First-principles data

We ran RPBE on the (001) surface of SrAg2Hg (Cmcm) (7.5 Å film) (remark: doubtful: it includes the strain energy of another functional's geometry) and found that its surface energy is 0.70 J/m2.

We ran DFT (PBEsol) on rhombohedral indium gallium zinc oxide (InGaZnO₄) (R3m, #160) and found that its volume is 11.7 Å³/atom.